First-principles data

[r2SCAN+rVV10] CdInPSe (space group R3m): net spin moment = 0.00 Bohr magnetons per atom
[DFT (r2SCAN)] V7Sn (space group I4/mmm) (remark: the magnetic order is undecided): net spin moment = 0.09 Bohr magnetons per atom
[DFT (r2SCAN)] SmCu2Al (space group P63/mmc) (remark: 4f moments left out): net spin moment = 0.00 Bohr magnetons per atom
[r2SCANh] Cd8ZnBe7O16 (space group I-4): net spin moment = 0.00 Bohr magnetons per atom
[DFT (r2SCAN)] Co3Pd7 (space group C2/m): net spin moment = 0.86 Bohr magnetons per atom
[DFT (r2SCAN)] Sc2MgN (space group P63/mmc): net spin moment = 0.00 Bohr magnetons per atom
[DFT (PBEsol)] Zr3Zn3N (space group Fd-3m): net spin moment = 0.00 Bohr magnetons per atom
[DFT (r2SCAN)] Y3In (space group P63/mmc): net spin moment = 0.45 Bohr magnetons per atom